Computed values

With r2SCAN+rVV10, we obtain for interstitial Ag in Hg2In8SnSe3S13 (R3m) (remark: may include the filling of a band) an Ag–host binding energy for a single guest atom of 0.10 eV.
Calculations on interstitial Ag (Agᵢ) in In₂(CN₂)₃ (#150) with r2SCAN (remark: may include the filling of a band) yield an Ag–host binding energy for a single guest atom of -1.09 eV.
With r2SCAN+rVV10, we obtain for interstitial Ag in CdIn10GeTe12Se6 (P1) (remark: may include the filling of a band) an Ag–host binding energy for a single guest atom of 0.01 eV.
Calculations on interstitial Ag (Agᵢ) in PbCdZn₄BeIn₈Se₂₀ (#1) with r2SCAN+rVV10 yield an Ag–host binding energy for a single guest atom of 0.00 eV, a partial atomic volume of a single added Ag atom of 33.0 Å3 and an Ag-induced change in net cell magnetic moment (one atom added) of 1 μ_B.
With r2SCAN+rVV10, we obtain for interstitial Ag (Agᵢ) in In₄Se₃S₃ (#156) (remark: may include the filling of a band) an Ag–host binding energy for a single guest atom of -1.11 eV.
Calculations on interstitial Ag in Sc2TeSe2 (Fddd) with r2SCAN+rVV10 (remark: may include the filling of a band) yield an Ag–host binding energy for a single guest atom of -0.84 eV.
With r2SCAN, we obtain for interstitial Ag (Agᵢ) in GeSb(PO₄)₃ (#148) (remark: may include the filling of a band) an Ag–host binding energy for a single guest atom of -1.84 eV.
With r2SCAN, we obtain for interstitial Ag in In2Cr3O12 (R-3) (remark: may include the filling of a band) an Ag–host binding energy for a single guest atom of -0.39 eV.